{"compound": "FeBi₂SnO₆", "space_group": "P2₁/c, No. 14", "method": "HSE", "computed E_g [eV]": 2.8}
{"compound": "Ga4AlAsSb4", "space_group": "Cm", "system": "(010) surface, 8.5 Å film", "method": "HSE", "computed E_g [eV]": 1.3}
{"compound": "LaTa₂Fe₃(110) surface", "space_group": "P4/mmm, No. 123", "system": "8.6 Å thin film", "method": "r²SCAN+rVV10", "computed E_g [eV]": 0.0}
{"compound": "Ru₅Ni₂", "space_group": "R-3m, No. 166", "method": "HSE", "computed E_g [eV]": 0.0}
{"compound": "K₂NaNbSe₄", "system": "(100) surface slab, ~12 Å thick, indexed on the ordered crystal's axes, outermost Se replaced by S", "method": "HISS+SOC", "computed E_g [eV]": 2.9}
{"compound": "CaMg₅Ga₂", "space_group": "Immm, No. 71", "method": "HSE", "computed E_g [eV]": 0.0}
{"compound": "ordered Rb₀.₅K₀.₅Au(010) surface", "space_group": "Amm2, No. 38", "system": "14.1 Å thin film", "method": "DFT-LDA", "computed E_g [eV]": 0.0}
{"compound": "LaAuGaAl₂(100) surface", "space_group": "Imm2, No. 44", "system": "4.3 Å thin film", "method": "DFT-LDA", "computed E_g [eV]": 0.0}
{"compound": "V₄N", "space_group": "Pm-3m, No. 221", "method": "HISS", "computed E_g [eV]": 0.0}
{"compound": "KAg₃ZrSe₄", "space_group": "P-43m, No. 215", "method": "WC", "computed E_g [eV]": 1.1}
{"compound": "Ti₃Ir₂NiInAl₂(010) surface", "space_group": "Amm2, No. 38", "system": "6.2 Å thin film", "method": "r²SCAN", "computed E_g [eV]": 0.0}
{"compound": "CdIn₂GeAs₄", "space_group": "I-42m, No. 121", "method": "HSEsol", "computed E_g [eV]": 0.3}
{"compound": "tripotassium hydrogen diselenate", "space_group": "C2/m, No. 12", "method": "HSE", "computed E_g [eV]": 6.0}
{"compound": "YZn₂Ge₂(110) surface", "space_group": "Cmcm, No. 63", "system": "7.8 Å thin film", "method": "rev-vdW-DF2", "computed E_g [eV]": 0.0}
{"compound": "Sc2Ag2HfZrS8", "space_group": "C2/m", "method": "LC-ωPBE", "computed E_g [eV]": 6.1}
{"compound": "Ni₂Ge₃O₈", "space_group": "C2/m, No. 12", "method": "HSE03", "computed E_g [eV]": 3.8}